Cd$_{3}$MgS$_{2}$Se$_{2}$ in Amm2 was studied in GGA-PBEsol, where its lattice constant a equals 4.186 Å, its lattice constant b equals 8.352 Å, its lattice constant c equals 11.78 Å, its density equals 4.705 g/cm³, its mean distance to the nearest neighbour equals 2.522 Å and its shortest distance from Se to its first shell of neighbours equals 2.570 Å.

BiTlCs$_{2}$Br$_{6}$ in Fm$\bar{3}$m (+0.75% biaxial strain in the (001) plane) was studied in PET-OMat-S (machine-learned potential), where its volume equals 45.0 Å³ per atom.